Computed values

According to HISS, an O vacancy with added F near the interface of amorphous Al2O3 on β-Ga2O3(-201) (6.0 Å into the β-Ga2O3 from interface 1) (remark: one site in one model; shallow levels aren't counted) has a stable charge across the gap of β-Ga2O3 of 1 e.